Computed values

At the PET-OMat-S (machine-learned potential) level, the (110) face of CsCl-type AgSc (12.2 Å slab) shows a surface energy γ of 1.0 J/m2.
According to GGA-PBEsol, the (11-20) face of hexagonal Ca3S2Se (P-6m2) (10.0 Å slab) has a surface energy γ of 0.9 J/m2.
According to rSCAN, the (010) face of C54 titanium digermanide (10.7 Å slab) (remark: doubtful: it includes the strain energy of another functional's geometry) has a surface energy γ of 1.3 J/m2.
According to GGA-PBEsol, the (100) face of orthorhombic InHg3 (Pmmn) (8.5 Å slab) (remark: doubtful: it includes the strain energy of another functional's geometry) has a surface energy γ of 0.4 J/m2.
According to r2SCAN+D3(BJ), the (0001) face of hexagonal caesium (Cs) (P63/mmc) (13.2 Å slab) (remark: doubtful: it includes the strain energy of another functional's geometry) has a surface energy γ of 0.1 J/m2.
At the MACE-MPA-0 (machine-learned potential) level, the (11-20) face of rhombohedral GaScMgO4 (R3m) (4.9 Å slab) shows a surface energy γ of 1.2 J/m2.
According to GGA-PBEsol, the (110) face of tetragonal ordered PbSe0.2Te0.8 (I4/mmm) (9.6 Å slab) has a surface energy γ of 0.2 J/m2.
According to PET-OMAD-S (machine-learned potential), the (100) face of monoclinic tantalum diarsenide (TaAs2) (C2/m) (8.1 Å slab) has a surface energy γ of 1.6 J/m2.
According to vdW-DF2, the (001) face of orthorhombic FeNi (Pmma) (17.2 Å slab) (remark: doubtful: it includes the strain energy of another functional's geometry) has a surface energy γ of 1.8 J/m2.
According to GGA-PBE, the (110) face of cubic lanthanum hexaboride (LaB6) (Pm-3m) (8.8 Å slab) (remark: doubtful: it includes the strain energy of another functional's geometry) has a surface energy γ of 2.8 J/m2.
According to GGA-PBE, the (100) surface of Ga3P2As (I-4m2) (3.9 Å film) (remark: doubtful: it includes the strain energy of another functional's geometry) has a surface energy γ of 0.6 J/m2.
At the WC level, the (11-20) face of rhombohedral Cd4MgSe3Te2 (R3m) (8.8 Å slab) (remark: doubtful: it includes the strain energy of another functional's geometry) shows a surface energy γ of 0.3 J/m2.